hexagonal rubidium plutonium chloride Rb2PuCl6 (space group P63mc, No. 186)
functional: r2SCAN+rVV10
in-plane electron effective mass m*ab: 26 m₀

AgAsS2 (space group C2/c)
functional: DFT (r2SCAN)
electron effective mass at 8° from [101]: 0.41 m₀
electron effective mass along b: 1.4 m₀
electron effective mass at 8° from [10−1]: 3.0 m₀